Crystal; Case; Theory; Remark; Result
the reaction TaCp2* → Ta(cyclo[CCHCHCHCH])(Cp)* + H* on Si-terminated TaSi2(10-12); -; rev-vdW-DF2; this method puts whole depositions too far uphill; reaction energy with each species adsorbed separately -0.97 eV
dissociation of adsorbed CH2NH2 to adsorbed CHNH2 and H on Sc/Si-terminated ScSi(010) (unit cell with c < a < b); -; RPBE//rev-vdW-DF2; not checked against measurements; reaction energy with each species adsorbed separately 0.84 eV
SiH3Br(ads) → SiH3(ads) + Br(ads) on Si-terminated tetragonal WSi2(112); -; RPBE//rev-vdW-DF2; not checked against measurements; reaction energy with each species adsorbed separately -1.35 eV
bare molybdenum(110); "reaction C4H10O3P* + H2O → BuPO3H2 + OH* at a full inhibitor layer of butylphosphonic acid (bound by BuPO3H2 → PC4H10O3* + ½ H2; 5.9 per nm²), 1.54 nm² cell"; RPBE//r2SCAN+rVV10; r2SCAN+rVV10 missed its lab check on layers' densities and losses; "ΔE_rxn (separated reactants → adsorbed products) 1.31 eV; overall reaction energy, separated reactants to separated products -2.69 eV; reaction energy from the separated reactants to the separated products, with the surface annealed -2.80 eV; by-product desorption energy -4.01 eV"